Relaxed structures from a DFT study of the reaction MoO2Cl2 → MoO2Cl* + Cl* (dissociative adsorption) on Mo(110), with half a layer of O in threefold hollows (2×1)

They can include metastable forms and reference structures, such as a clean host or a free molecule. Learned potentials proposed many of the starting structures, and made any amorphous part.

A slab (Cl2Mo65O10), relaxed in r2SCAN+rVV10 with the first 32 atoms held:
77
Lattice="10.8912 0 0 -3.6304 10.2683 0 0 0 27.5" pbc="T T F"
Mo 0.908 1.284 6
Mo 3.63 1.284 6
Mo 6.353 1.284 6
Mo 9.076 1.284 6
Mo 0 3.851 6
Mo 2.723 3.851 6
Mo 5.446 3.851 6
Mo 8.168 3.851 6
Mo -0.908 6.418 6
Mo 1.815 6.418 6
Mo 4.538 6.418 6
Mo 7.261 6.418 6
Mo -1.815 8.985 6
Mo 0.908 8.985 6
Mo 3.63 8.985 6
Mo 6.353 8.985 6
Mo 0 0 8.223
Mo 2.723 0 8.223
Mo 5.446 0 8.223
Mo 8.168 0 8.223
Mo -0.908 2.567 8.223
Mo 1.815 2.567 8.223
Mo 4.538 2.567 8.223
Mo 7.261 2.567 8.223
Mo -1.815 5.134 8.223
Mo 0.908 5.134 8.223
Mo 3.63 5.134 8.223
Mo 6.353 5.134 8.223
Mo -2.723 7.701 8.223
Mo 0 7.701 8.223
Mo 2.723 7.701 8.223
Mo 5.446 7.701 8.223
Mo 9.065 1.301 10.404
Mo 8.146 3.859 10.409
Mo 1.805 6.42 10.442
Mo 7.243 6.436 10.417
Mo 0.895 9.003 10.447
Mo 6.333 8.998 10.412
Mo 0.894 1.282 10.458
Mo 3.605 1.303 10.45
Mo 6.334 1.296 10.492
Mo -0.003 3.85 10.463
Mo 2.737 3.861 10.487
Mo 5.427 3.868 10.507
Mo -0.934 6.421 10.457
Mo 4.527 6.436 10.504
Mo -1.825 8.995 10.476
Mo 3.637 9.011 10.455
Mo 10.784 0.099 12.597
Mo 9.88 2.648 12.593
Mo 0.823 5.105 12.634
Mo 8.968 5.254 12.605
Mo 2.644 7.74 12.632
Mo 8.075 7.785 12.627
Mo 5.318 0.123 12.676
Mo 7.309 2.533 12.665
Mo 1.819 2.579 12.731
Mo 4.493 2.56 12.716
Mo 6.364 5.098 12.671
Mo 5.458 7.649 12.671
Mo -0.011 7.737 12.69
Mo 4.551 10.217 12.651
Mo -0.936 10.263 12.692
Mo 3.426 5.271 12.928
O 1.273 0.893 13.816
O 6.804 0.91 13.807
O 0.325 3.48 13.789
O 5.979 3.472 13.816
O -0.511 6.074 13.822
O 4.113 8.63 13.797
O -1.457 8.65 13.816
O 5.092 6.056 13.88
O 1.392 8.23 14.238
Cl 3.273 3.322 14.689
Mo 2.048 6.581 15.059
O 3.41 6.939 15.93
Cl 0.846 5.178 16.38

A slab (Cl2Mo65O10), relaxed in r2SCAN+rVV10 with the first 32 atoms held:
77
Lattice="10.8912 0 0 -3.6304 10.2683 0 0 0 27.5" pbc="T T F"
Mo 0.908 1.284 6
Mo 3.63 1.284 6
Mo 6.353 1.284 6
Mo 9.076 1.284 6
Mo 0 3.851 6
Mo 2.723 3.851 6
Mo 5.446 3.851 6
Mo 8.168 3.851 6
Mo -0.908 6.418 6
Mo 1.815 6.418 6
Mo 4.538 6.418 6
Mo 7.261 6.418 6
Mo -1.815 8.985 6
Mo 0.908 8.985 6
Mo 3.63 8.985 6
Mo 6.353 8.985 6
Mo 0 0 8.223
Mo 2.723 0 8.223
Mo 5.446 0 8.223
Mo 8.168 0 8.223
Mo -0.908 2.567 8.223
Mo 1.815 2.567 8.223
Mo 4.538 2.567 8.223
Mo 7.261 2.567 8.223
Mo -1.815 5.134 8.223
Mo 0.908 5.134 8.223
Mo 3.63 5.134 8.223
Mo 6.353 5.134 8.223
Mo -2.723 7.701 8.223
Mo 0 7.701 8.223
Mo 2.723 7.701 8.223
Mo 5.446 7.701 8.223
Mo 3.619 1.299 10.442
Mo 9.054 1.299 10.425
Mo 2.698 3.854 10.423
Mo 8.153 3.865 10.426
Mo 7.241 6.432 10.425
Mo 0.887 8.999 10.43
Mo 6.336 9.011 10.429
Mo 0.901 1.292 10.485
Mo 6.347 1.292 10.49
Mo -0.015 3.853 10.469
Mo 5.444 3.857 10.482
Mo -0.918 6.424 10.479
Mo 1.804 6.435 10.45
Mo 4.533 6.441 10.483
Mo -1.826 8.995 10.483
Mo 3.621 9.003 10.48
Mo 5.342 0.035 12.644
Mo 10.768 0.088 12.641
Mo 9.883 2.665 12.618
Mo 3.552 5.141 12.609
Mo 8.977 5.235 12.623
Mo 8.037 7.78 12.644
Mo 1.817 2.547 12.693
Mo 7.293 2.528 12.697
Mo 4.441 2.686 12.655
Mo 0.899 5.13 12.711
Mo 6.387 5.099 12.689
Mo -0.049 7.714 12.673
Mo 5.441 7.659 12.675
Mo 2.538 7.809 12.681
Mo 4.548 10.211 12.7
Mo -0.901 10.26 12.699
O 1.285 0.926 13.805
O 6.735 0.905 13.799
O 0.414 3.477 13.824
O 5.894 3.477 13.824
O -0.525 6.089 13.81
O -1.462 8.648 13.813
O 4.07 8.607 13.841
O 4.999 6.033 13.906
O 2.406 6.123 13.989
Mo 3.748 5.652 15.486
O 3.608 4.067 15.95
Cl 5.536 6.452 16.681
Cl 2.273 6.817 16.78

A slab (Cl2Mo65O10), relaxed in r2SCAN+rVV10 with the first 32 atoms held:
77
Lattice="10.8912 0 0 -3.6304 10.2683 0 0 0 27.5" pbc="T T F"
Mo 0.908 1.284 6
Mo 3.63 1.284 6
Mo 6.353 1.284 6
Mo 9.076 1.284 6
Mo 0 3.851 6
Mo 2.723 3.851 6
Mo 5.446 3.851 6
Mo 8.168 3.851 6
Mo -0.908 6.418 6
Mo 1.815 6.418 6
Mo 4.538 6.418 6
Mo 7.261 6.418 6
Mo -1.815 8.985 6
Mo 0.908 8.985 6
Mo 3.63 8.985 6
Mo 6.353 8.985 6
Mo 0 0 8.223
Mo 2.723 0 8.223
Mo 5.446 0 8.223
Mo 8.168 0 8.223
Mo -0.908 2.567 8.223
Mo 1.815 2.567 8.223
Mo 4.538 2.567 8.223
Mo 7.261 2.567 8.223
Mo -1.815 5.134 8.223
Mo 0.908 5.134 8.223
Mo 3.63 5.134 8.223
Mo 6.353 5.134 8.223
Mo -2.723 7.701 8.223
Mo 0 7.701 8.223
Mo 2.723 7.701 8.223
Mo 5.446 7.701 8.223
Mo 9.055 1.296 10.415
Mo 2.702 3.839 10.439
Mo 8.155 3.867 10.42
Mo 1.805 6.434 10.447
Mo 7.246 6.443 10.423
Mo 0.887 8.999 10.426
Mo 6.33 9.005 10.426
Mo 0.895 1.285 10.48
Mo 3.619 1.306 10.456
Mo 6.337 1.305 10.495
Mo -0.006 3.848 10.47
Mo 5.451 3.867 10.479
Mo -0.917 6.422 10.479
Mo 4.528 6.441 10.481
Mo -1.822 8.996 10.478
Mo 3.618 9.004 10.479
Mo 5.345 0.027 12.641
Mo 10.758 0.084 12.626
Mo 9.883 2.667 12.611
Mo 3.564 5.137 12.603
Mo 8.987 5.236 12.618
Mo 8.029 7.778 12.636
Mo 7.296 2.532 12.684
Mo 1.819 2.563 12.73
Mo 4.446 2.64 12.734
Mo 0.903 5.137 12.713
Mo 6.378 5.098 12.676
Mo -0.047 7.716 12.667
Mo 5.433 7.657 12.689
Mo 2.549 7.802 12.685
Mo -0.921 10.25 12.687
Mo 4.539 10.216 12.69
O 1.26 0.885 13.806
O 6.733 0.902 13.8
O 0.377 3.485 13.827
O 5.983 3.498 13.846
O -0.519 6.098 13.81
O -1.46 8.636 13.806
O 4.068 8.619 13.843
O 4.967 6.025 13.868
O 2.421 6.165 14.003
Cl 3.318 2.811 15.026
Mo 3.571 5.174 15.419
O 4.94 5.184 16.366
Cl 1.769 5.108 16.81

A slab (Cl2Mo65O10, net moment 1 μB), relaxed in r2SCAN+rVV10 with the first 32 atoms held:
77
Lattice="10.8912 0 0 -3.6304 10.2683 0 0 0 27.5" pbc="T T F"
Mo 0.908 1.284 6
Mo 3.63 1.284 6
Mo 6.353 1.284 6
Mo 9.076 1.284 6
Mo 0 3.851 6
Mo 2.723 3.851 6
Mo 5.446 3.851 6
Mo 8.168 3.851 6
Mo -0.908 6.418 6
Mo 1.815 6.418 6
Mo 4.538 6.418 6
Mo 7.261 6.418 6
Mo -1.815 8.985 6
Mo 0.908 8.985 6
Mo 3.63 8.985 6
Mo 6.353 8.985 6
Mo 0 0 8.223
Mo 2.723 0 8.223
Mo 5.446 0 8.223
Mo 8.168 0 8.223
Mo -0.908 2.567 8.223
Mo 1.815 2.567 8.223
Mo 4.538 2.567 8.223
Mo 7.261 2.567 8.223
Mo -1.815 5.134 8.223
Mo 0.908 5.134 8.223
Mo 3.63 5.134 8.223
Mo 6.353 5.134 8.223
Mo -2.723 7.701 8.223
Mo 0 7.701 8.223
Mo 2.723 7.701 8.223
Mo 5.446 7.701 8.223
Mo 9.055 1.294 10.417
Mo 2.703 3.84 10.437
Mo 8.156 3.865 10.418
Mo 1.801 6.439 10.443
Mo 7.246 6.443 10.419
Mo 0.887 8.999 10.429
Mo 6.331 9.007 10.43
Mo 0.898 1.288 10.485
Mo 3.622 1.31 10.461
Mo 6.336 1.304 10.496
Mo -0.007 3.848 10.467
Mo 5.451 3.865 10.477
Mo -0.915 6.422 10.477
Mo 4.534 6.449 10.47
Mo -1.82 8.997 10.478
Mo 3.617 9.004 10.485
Mo 5.342 0.033 12.639
Mo 10.756 0.07 12.63
Mo 9.875 2.664 12.609
Mo 3.565 5.166 12.571
Mo 8.987 5.227 12.615
Mo 8.031 7.774 12.635
Mo 7.293 2.526 12.684
Mo 1.815 2.552 12.723
Mo 0.899 5.135 12.705
Mo 6.381 5.093 12.669
Mo 5.428 7.643 12.686
Mo -0.045 7.712 12.67
Mo 2.55 7.8 12.699
Mo -0.917 10.248 12.687
Mo 4.539 10.209 12.696
Mo 4.438 2.676 12.766
O 1.258 0.888 13.801
O 6.727 0.897 13.802
O 0.387 3.477 13.819
O -0.525 6.092 13.806
O -1.461 8.633 13.805
O 4.062 8.611 13.846
O 5.994 3.502 13.857
O 5.001 5.99 13.858
O 2.411 6.12 14.022
Cl 3.431 2.709 15.133
Mo 3.413 5.103 15.44
O 4.55 5.646 16.524
Cl 1.513 4.881 16.677

A slab (Cl2Mo65O10), relaxed in r2SCAN+rVV10 with the first 32 atoms held:
77
Lattice="10.8912 0 0 -3.6304 10.2683 0 0 0 27.5" pbc="T T F"
Mo 0.908 1.284 6
Mo 3.63 1.284 6
Mo 6.353 1.284 6
Mo 9.076 1.284 6
Mo 0 3.851 6
Mo 2.723 3.851 6
Mo 5.446 3.851 6
Mo 8.168 3.851 6
Mo -0.908 6.418 6
Mo 1.815 6.418 6
Mo 4.538 6.418 6
Mo 7.261 6.418 6
Mo -1.815 8.985 6
Mo 0.908 8.985 6
Mo 3.63 8.985 6
Mo 6.353 8.985 6
Mo 0 0 8.223
Mo 2.723 0 8.223
Mo 5.446 0 8.223
Mo 8.168 0 8.223
Mo -0.908 2.567 8.223
Mo 1.815 2.567 8.223
Mo 4.538 2.567 8.223
Mo 7.261 2.567 8.223
Mo -1.815 5.134 8.223
Mo 0.908 5.134 8.223
Mo 3.63 5.134 8.223
Mo 6.353 5.134 8.223
Mo -2.723 7.701 8.223
Mo 0 7.701 8.223
Mo 2.723 7.701 8.223
Mo 5.446 7.701 8.223
Mo 3.615 1.298 10.426
Mo 9.052 1.287 10.424
Mo 2.703 3.864 10.425
Mo 8.158 3.867 10.45
Mo 1.798 6.444 10.43
Mo 7.24 6.432 10.43
Mo 0.887 9 10.425
Mo 6.342 9 10.443
Mo 0.907 1.289 10.482
Mo 6.34 1.286 10.469
Mo -0.006 3.873 10.485
Mo 5.435 3.857 10.478
Mo -0.916 6.436 10.478
Mo 4.527 6.428 10.482
Mo -1.82 8.992 10.491
Mo 3.624 8.994 10.485
Mo 5.346 0.098 12.618
Mo 9.905 2.571 12.61
Mo 4.439 2.669 12.622
Mo 3.501 5.213 12.644
Mo 8.066 7.735 12.646
Mo 2.599 7.793 12.641
Mo 10.796 0.118 12.654
Mo 1.848 2.532 12.69
Mo 7.253 2.562 12.709
Mo 0.905 5.093 12.673
Mo 6.304 5.148 12.672
Mo 8.891 5.245 12.677
Mo 0.01 7.644 12.701
Mo 5.452 7.694 12.699
Mo -0.875 10.229 12.699
Mo 4.54 10.249 12.694
O 1.355 0.91 13.825
O 6.766 0.91 13.825
O 5.83 3.521 13.809
O -0.467 6.037 13.841
O 4.892 6.082 13.812
O -1.431 8.607 13.801
O 4.009 8.627 13.806
O 0.46 3.469 13.91
O 8.759 3.562 13.982
Mo -0.791 3.188 15.502
O 9.944 1.626 16.03
Cl 1.001 4.019 16.669
Cl 8.636 4.453 16.714

A slab (Cl2Mo65O10), relaxed in r2SCAN+rVV10 with the first 32 atoms held:
77
Lattice="10.8912 0 0 -3.6304 10.2683 0 0 0 27.5" pbc="T T F"
Mo 0.908 1.284 6
Mo 3.63 1.284 6
Mo 6.353 1.284 6
Mo 9.076 1.284 6
Mo 0 3.851 6
Mo 2.723 3.851 6
Mo 5.446 3.851 6
Mo 8.168 3.851 6
Mo -0.908 6.418 6
Mo 1.815 6.418 6
Mo 4.538 6.418 6
Mo 7.261 6.418 6
Mo -1.815 8.985 6
Mo 0.908 8.985 6
Mo 3.63 8.985 6
Mo 6.353 8.985 6
Mo 0 0 8.223
Mo 2.723 0 8.223
Mo 5.446 0 8.223
Mo 8.168 0 8.223
Mo -0.908 2.567 8.223
Mo 1.815 2.567 8.223
Mo 4.538 2.567 8.223
Mo 7.261 2.567 8.223
Mo -1.815 5.134 8.223
Mo 0.908 5.134 8.223
Mo 3.63 5.134 8.223
Mo 6.353 5.134 8.223
Mo -2.723 7.701 8.223
Mo 0 7.701 8.223
Mo 2.723 7.701 8.223
Mo 5.446 7.701 8.223
Mo 3.604 1.298 10.425
Mo 9.055 1.3 10.412
Mo 5.407 3.825 10.419
Mo 2.689 3.868 10.437
Mo 8.152 3.869 10.432
Mo 1.813 6.429 10.448
Mo 7.264 6.426 10.439
Mo 0.903 9.004 10.42
Mo 6.345 8.996 10.444
Mo 0.893 1.296 10.486
Mo 6.352 1.287 10.473
Mo -0.031 3.864 10.475
Mo -0.914 6.437 10.499
Mo 4.523 6.424 10.501
Mo -1.809 9.01 10.464
Mo 3.639 8.994 10.483
Mo 5.353 0.053 12.618
Mo 10.795 0.12 12.621
Mo 4.42 2.676 12.604
Mo 9.873 2.672 12.614
Mo 6.316 5.065 12.581
Mo -0.006 7.717 12.648
Mo 7.268 2.521 12.68
Mo 1.814 2.555 12.699
Mo 0.891 5.138 12.707
Mo 3.54 5.159 12.691
Mo 5.497 7.737 12.744
Mo 2.611 7.794 12.677
Mo 8.078 7.767 12.656
Mo 4.554 10.231 12.685
Mo -0.889 10.255 12.681
Mo 8.968 5.165 12.828
O 1.304 0.925 13.805
O 6.739 0.896 13.791
O 5.868 3.424 13.804
O 0.388 3.462 13.832
O -0.448 6.148 13.818
O -1.347 8.659 13.812
O 5.042 5.959 13.911
O 4.086 8.66 13.855
O 6.972 7.929 14.452
Cl 2.326 6.049 14.64
O 8.36 5.218 14.926
Mo 6.853 6.112 14.868
Cl 5.788 5.74 16.85

A slab (Cl2Mo65O10, net moment 0.8 μB), relaxed in r2SCAN+rVV10 with the first 32 atoms held:
77
Lattice="10.8912 0 0 -3.6304 10.2683 0 0 0 25" pbc="T T F"
Mo 0.908 1.284 6
Mo 3.63 1.284 6
Mo 6.353 1.284 6
Mo 9.076 1.284 6
Mo 0 3.851 6
Mo 2.723 3.851 6
Mo 5.446 3.851 6
Mo 8.168 3.851 6
Mo -0.908 6.418 6
Mo 1.815 6.418 6
Mo 4.538 6.418 6
Mo 7.261 6.418 6
Mo -1.815 8.985 6
Mo 0.908 8.985 6
Mo 3.63 8.985 6
Mo 6.353 8.985 6
Mo 0 0 8.223
Mo 2.723 0 8.223
Mo 5.446 0 8.223
Mo 8.168 0 8.223
Mo -0.908 2.567 8.223
Mo 1.815 2.567 8.223
Mo 4.538 2.567 8.223
Mo 7.261 2.567 8.223
Mo -1.815 5.134 8.223
Mo 0.908 5.134 8.223
Mo 3.63 5.134 8.223
Mo 6.353 5.134 8.223
Mo -2.723 7.701 8.223
Mo 0 7.701 8.223
Mo 2.723 7.701 8.223
Mo 5.446 7.701 8.223
Mo 3.614 1.302 10.428
Mo 9.058 1.292 10.42
Mo 2.701 3.867 10.436
Mo 8.165 3.85 10.435
Mo 7.247 6.43 10.412
Mo 0.891 8.995 10.426
Mo 6.347 9.01 10.428
Mo 0.911 1.294 10.481
Mo 6.339 1.278 10.468
Mo -0.021 3.867 10.5
Mo 5.43 3.86 10.472
Mo -0.905 6.432 10.482
Mo 1.817 6.438 10.45
Mo 4.521 6.437 10.489
Mo -1.825 8.994 10.478
Mo 3.626 9.003 10.48
Mo 5.353 0.068 12.628
Mo 10.791 0.133 12.644
Mo 9.909 2.537 12.62
Mo 4.42 2.682 12.617
Mo 6.315 5.115 12.622
Mo 8.061 7.752 12.617
Mo 7.261 2.536 12.706
Mo 1.821 2.573 12.707
Mo 0.94 5.152 12.673
Mo 3.548 5.167 12.71
Mo 8.853 5.224 12.68
Mo -0.037 7.691 12.659
Mo 5.462 7.691 12.663
Mo 2.575 7.815 12.685
Mo 4.543 10.234 12.676
Mo -0.881 10.255 12.692
O 1.348 0.929 13.822
O 6.745 0.885 13.817
O 5.837 3.475 13.798
O 5.044 6.08 13.803
O -1.419 8.641 13.792
O 4.086 8.64 13.815
O 0.428 3.522 13.993
O -0.42 6.017 13.959
O 8.771 3.425 14.062
Cl 2.38 6.063 14.694
Mo -0.912 4.513 15.207
Cl 7.953 5.892 15.219
O -0.585 4.287 16.826

A slab (Cl2Mo65O10), relaxed in r2SCAN+rVV10 with the first 32 atoms held:
77
Lattice="10.8912 0 0 -3.6304 10.2683 0 0 0 25" pbc="T T F"
Mo 0.908 1.284 6
Mo 3.63 1.284 6
Mo 6.353 1.284 6
Mo 9.076 1.284 6
Mo 0 3.851 6
Mo 2.723 3.851 6
Mo 5.446 3.851 6
Mo 8.168 3.851 6
Mo -0.908 6.418 6
Mo 1.815 6.418 6
Mo 4.538 6.418 6
Mo 7.261 6.418 6
Mo -1.815 8.985 6
Mo 0.908 8.985 6
Mo 3.63 8.985 6
Mo 6.353 8.985 6
Mo 0 0 8.223
Mo 2.723 0 8.223
Mo 5.446 0 8.223
Mo 8.168 0 8.223
Mo -0.908 2.567 8.223
Mo 1.815 2.567 8.223
Mo 4.538 2.567 8.223
Mo 7.261 2.567 8.223
Mo -1.815 5.134 8.223
Mo 0.908 5.134 8.223
Mo 3.63 5.134 8.223
Mo 6.353 5.134 8.223
Mo -2.723 7.701 8.223
Mo 0 7.701 8.223
Mo 2.723 7.701 8.223
Mo 5.446 7.701 8.223
Mo 3.619 1.299 10.443
Mo 9.055 1.299 10.425
Mo 2.698 3.854 10.424
Mo 8.153 3.865 10.425
Mo 1.804 6.434 10.45
Mo 7.241 6.431 10.426
Mo 0.887 8.999 10.43
Mo 6.336 9.011 10.43
Mo 0.901 1.293 10.486
Mo 6.348 1.291 10.491
Mo -0.014 3.853 10.469
Mo 5.444 3.857 10.482
Mo -0.917 6.424 10.478
Mo 4.533 6.44 10.484
Mo -1.826 8.995 10.482
Mo 3.622 9.004 10.479
Mo 5.343 0.034 12.645
Mo 10.769 0.089 12.641
Mo 9.883 2.665 12.617
Mo 3.55 5.138 12.611
Mo 8.977 5.236 12.623
Mo 8.038 7.781 12.644
Mo 1.818 2.548 12.694
Mo 7.293 2.528 12.698
Mo 4.443 2.686 12.654
Mo 0.899 5.128 12.709
Mo 6.388 5.1 12.69
Mo -0.05 7.714 12.672
Mo 5.442 7.66 12.674
Mo 2.538 7.811 12.678
Mo 4.548 10.211 12.701
Mo -0.901 10.261 12.699
O 1.286 0.926 13.805
O 6.736 0.905 13.8
O 0.414 3.476 13.824
O 5.894 3.477 13.824
O -0.524 6.088 13.809
O -1.461 8.649 13.812
O 4.071 8.605 13.841
O 4.998 6.034 13.909
O 2.405 6.128 13.984
Mo 3.746 5.714 15.495
O 3.597 4.145 16.003
Cl 5.536 6.535 16.673
Cl 2.278 6.942 16.741

A slab (Cl2Mo65O10), relaxed in r2SCAN+rVV10 with the first 32 atoms held:
77
Lattice="10.8912 0 0 -3.6304 10.2683 0 0 0 25" pbc="T T F"
Mo 0.908 1.284 6
Mo 3.63 1.284 6
Mo 6.353 1.284 6
Mo 9.076 1.284 6
Mo 0 3.851 6
Mo 2.723 3.851 6
Mo 5.446 3.851 6
Mo 8.168 3.851 6
Mo -0.908 6.418 6
Mo 1.815 6.418 6
Mo 4.538 6.418 6
Mo 7.261 6.418 6
Mo -1.815 8.985 6
Mo 0.908 8.985 6
Mo 3.63 8.985 6
Mo 6.353 8.985 6
Mo 0 0 8.223
Mo 2.723 0 8.223
Mo 5.446 0 8.223
Mo 8.168 0 8.223
Mo -0.908 2.567 8.223
Mo 1.815 2.567 8.223
Mo 4.538 2.567 8.223
Mo 7.261 2.567 8.223
Mo -1.815 5.134 8.223
Mo 0.908 5.134 8.223
Mo 3.63 5.134 8.223
Mo 6.353 5.134 8.223
Mo -2.723 7.701 8.223
Mo 0 7.701 8.223
Mo 2.723 7.701 8.223
Mo 5.446 7.701 8.223
Mo 3.61 1.298 10.425
Mo 9.053 1.304 10.426
Mo 8.148 3.863 10.415
Mo 1.795 6.406 10.44
Mo 7.247 6.434 10.421
Mo 0.898 9.001 10.447
Mo 6.339 9.01 10.423
Mo 0.901 1.295 10.478
Mo 6.341 1.303 10.479
Mo -0.012 3.852 10.48
Mo 2.712 3.873 10.456
Mo 5.429 3.872 10.495
Mo -0.913 6.416 10.47
Mo 4.543 6.434 10.478
Mo -1.824 8.989 10.479
Mo 3.621 9.008 10.481
Mo 10.752 0.077 12.636
Mo 4.438 2.594 12.641
Mo 9.85 2.65 12.626
Mo 8.975 5.235 12.611
Mo 2.656 7.704 12.603
Mo 8.08 7.803 12.618
Mo 2.676 0.014 12.667
Mo 5.272 0.102 12.686
Mo 1.802 2.549 12.686
Mo 7.262 2.515 12.69
Mo 0.911 5.13 12.73
Mo 6.388 5.099 12.684
Mo 3.539 5.207 12.734
Mo -0.005 7.703 12.714
Mo 5.471 7.665 12.676
Mo 4.526 10.225 12.688
O 1.263 0.935 13.806
O 6.791 0.917 13.843
O 0.351 3.451 13.805
O 5.825 3.469 13.8
O -0.53 6.052 13.828
O 5.075 6.066 13.846
O -1.426 8.665 13.811
O 4.061 8.592 13.867
O 1.514 8.731 14.004
Cl 2.41 5.374 15.027
Mo 2.662 7.737 15.419
O 4.032 7.746 16.363
Cl 0.858 7.673 16.806

A slab (Cl2Mo65O10, net moment 1 μB), relaxed in r2SCAN+rVV10 with the first 32 atoms held:
77
Lattice="10.8912 0 0 -3.6304 10.2683 0 0 0 25" pbc="T T F"
Mo 0.908 1.284 6
Mo 3.63 1.284 6
Mo 6.353 1.284 6
Mo 9.076 1.284 6
Mo 0 3.851 6
Mo 2.723 3.851 6
Mo 5.446 3.851 6
Mo 8.168 3.851 6
Mo -0.908 6.418 6
Mo 1.815 6.418 6
Mo 4.538 6.418 6
Mo 7.261 6.418 6
Mo -1.815 8.985 6
Mo 0.908 8.985 6
Mo 3.63 8.985 6
Mo 6.353 8.985 6
Mo 0 0 8.223
Mo 2.723 0 8.223
Mo 5.446 0 8.223
Mo 8.168 0 8.223
Mo -0.908 2.567 8.223
Mo 1.815 2.567 8.223
Mo 4.538 2.567 8.223
Mo 7.261 2.567 8.223
Mo -1.815 5.134 8.223
Mo 0.908 5.134 8.223
Mo 3.63 5.134 8.223
Mo 6.353 5.134 8.223
Mo -2.723 7.701 8.223
Mo 0 7.701 8.223
Mo 2.723 7.701 8.223
Mo 5.446 7.701 8.223
Mo 3.61 1.297 10.429
Mo 9.054 1.306 10.43
Mo 8.147 3.861 10.417
Mo 1.796 6.407 10.436
Mo 7.249 6.432 10.417
Mo 0.893 9.006 10.442
Mo 6.338 9.01 10.419
Mo 0.903 1.296 10.478
Mo 6.34 1.303 10.485
Mo -0.01 3.855 10.485
Mo 2.715 3.877 10.461
Mo 5.429 3.871 10.496
Mo -0.915 6.415 10.467
Mo 4.543 6.432 10.477
Mo -1.822 8.989 10.477
Mo 3.627 9.016 10.47
Mo 10.754 0.073 12.635
Mo 4.434 2.599 12.639
Mo 9.849 2.637 12.63
Mo 8.967 5.231 12.609
Mo 2.657 7.733 12.571
Mo 8.08 7.794 12.615
Mo 2.678 0.01 12.67
Mo 5.272 0.098 12.699
Mo 1.806 2.546 12.687
Mo 7.262 2.508 12.696
Mo 0.906 5.118 12.722
Mo 6.385 5.094 12.684
Mo -0.008 7.702 12.705
Mo 5.474 7.66 12.669
Mo 4.52 10.211 12.685
Mo 3.529 5.244 12.767
O 1.262 0.932 13.805
O 6.784 0.91 13.846
O 0.351 3.455 13.801
O 5.819 3.464 13.802
O -0.52 6.044 13.819
O -1.432 8.659 13.807
O 5.087 6.07 13.857
O 4.093 8.557 13.858
O 1.504 8.686 14.023
Cl 2.528 5.276 15.136
Mo 2.508 7.671 15.44
O 3.645 8.216 16.524
Cl 0.609 7.447 16.678

A slab (Cl2Mo65O10), relaxed in r2SCAN+rVV10 with the first 32 atoms held:
77
Lattice="10.8912 0 0 -3.6304 10.2683 0 0 0 25" pbc="T T F"
Mo 0.908 1.284 6
Mo 3.63 1.284 6
Mo 6.353 1.284 6
Mo 9.076 1.284 6
Mo 0 3.851 6
Mo 2.723 3.851 6
Mo 5.446 3.851 6
Mo 8.168 3.851 6
Mo -0.908 6.418 6
Mo 1.815 6.418 6
Mo 4.538 6.418 6
Mo 7.261 6.418 6
Mo -1.815 8.985 6
Mo 0.908 8.985 6
Mo 3.63 8.985 6
Mo 6.353 8.985 6
Mo 0 0 8.223
Mo 2.723 0 8.223
Mo 5.446 0 8.223
Mo 8.168 0 8.223
Mo -0.908 2.567 8.223
Mo 1.815 2.567 8.223
Mo 4.538 2.567 8.223
Mo 7.261 2.567 8.223
Mo -1.815 5.134 8.223
Mo 0.908 5.134 8.223
Mo 3.63 5.134 8.223
Mo 6.353 5.134 8.223
Mo -2.723 7.701 8.223
Mo 0 7.701 8.223
Mo 2.723 7.701 8.223
Mo 5.446 7.701 8.223
Mo 9.06 1.302 10.427
Mo 8.159 3.858 10.412
Mo 1.799 6.435 10.45
Mo 7.25 6.437 10.42
Mo 0.888 8.998 10.419
Mo 6.321 8.997 10.42
Mo 0.902 1.288 10.477
Mo 3.621 1.313 10.452
Mo 6.338 1.303 10.492
Mo -0.007 3.837 10.478
Mo 2.694 3.855 10.465
Mo 5.455 3.862 10.481
Mo -0.914 6.421 10.467
Mo 4.525 6.429 10.493
Mo -1.819 8.997 10.47
Mo 3.615 9.004 10.481
Mo 5.351 0.021 12.637
Mo 10.75 0.061 12.605
Mo 9.884 2.685 12.638
Mo 3.599 5.186 12.637
Mo 9.015 5.206 12.609
Mo -0.053 7.711 12.647
Mo 8.033 7.783 12.622
Mo 7.317 2.536 12.694
Mo 4.446 2.681 12.715
Mo 6.396 5.103 12.664
Mo 5.451 7.668 12.682
Mo 2.557 7.831 12.69
Mo -0.924 10.237 12.67
Mo 4.546 10.224 12.694
Mo 1.848 2.538 12.756
Mo 0.937 5.115 12.786
O 1.223 0.843 13.783
O 6.719 0.909 13.8
O 5.954 3.491 13.831
O 5.037 6.04 13.805
O -0.534 6.112 13.8
O -1.45 8.635 13.796
O 4.069 8.627 13.831
O 0.452 3.443 13.985
O 2.318 6.141 14.009
Cl 3.163 2.522 15.112
Mo 1.843 4.598 15.226
O 0.559 4.997 16.194
Cl 3.561 5.365 16.557
